Computed values

Crystal  Case  Functional  Remark  ¹⁷O quadrupole coupling constant (C_Q) [MHz]  EFG asymmetry parameter η
reduced-density amorphous InGaZnO4 (ρ = 5.24 g cm⁻³)  O atom (bonded to 1 In, 1 Ga and 1 Zn; 2.77 Å from the defect) at interstitial H (charge -1; as a hydroxyl; nearest metals Zn at 2.4 Å, In at 2.6 Å, In at 3.0 Å, Ga at 3.2 Å and Ga at 3.2 Å)  r2SCAN  such values missed their lab check; a learned potential made the glass; metals trap two of the electrons, and in HSE06 such forms are almost never as stable as charge +1; includes a lasting rearrangement of the glass  5.10  0.20